{"formula": "CaPt4Ga2", "sg": "P4_2/mnm", "xc": "DFT-r2SCAN", "Pt 5d orbital occupancy per atom": 9.0, "EF-referenced center of mass of the occupied Pt 5d partial DOS [eV]": -3.37, "Ga 4s orbital occupancy per atom": 1.3, "EF-referenced center of mass of the occupied Ga 4s partial DOS [eV]": -7.33, "Ga 4p orbital occupancy per atom": 2.3, "EF-referenced center of mass of the occupied Ga 4p partial DOS [eV]": -3.93}
{"formula": "Fe2Pd3Pt3", "sg": "Pmmm", "xc": "DFT-r2SCAN", "remark": "metallic, and in good metals electrons carry most of the heat", "B/G": 2.69, "compressional wave velocity [km/s]": 4.73, "transverse acoustic velocity [km/s]": 2.36, "average sound velocity [km/s]": 2.65, "TD [K]": 323, "κL,min [W/m·K]": 0.88}
{"formula": "Y3Rh4Sn", "sg": "R-3m", "xc": "DFT-r2SCAN", "ΔEf [eV atom⁻¹]": -0.82}
{"formula": "CsMgPS4", "sg": "P2_1/m", "xc": "r2SCAN + spin-orbit coupling", "r2SCAN band gap with spin-orbit coupling [eV]": 2.84}
{"formula": "platinum tetrafluoride", "sg": "P2/c", "xc": "r2SCAN+rVV10", "average Pt Bader charge [e]": 1.98, "average F Bader charge [e]": -0.50}
{"formula": "Rb2MnZr2Se6", "sg": "C2/m", "xc": "r2SCAN+rVV10", "calculated minimum direct energy gap [eV]": 1.15}
{"formula": "Mg2PuIrO8", "sg": "Cmmm", "xc": "r2SCAN shifted to the HSE06 gap", "calculated absorption onset relative to the band gap [eV]": 0.03, "energy at which direct absorption first reaches 10 per micrometre [eV]": 1.34, "589 nm absorption coefficient due to k-conserving transitions [per μm]": 15, "photovoltaic efficiency limit of a 0.5 μm film from direct optical transitions [%]": 27.2}
{"formula": "AgAl8", "sg": "I4/mmm", "xc": "DFT-r2SCAN", "wavelength at the reflectance minimum [nm]": 690, "R at the reflectance dip [%]": 83}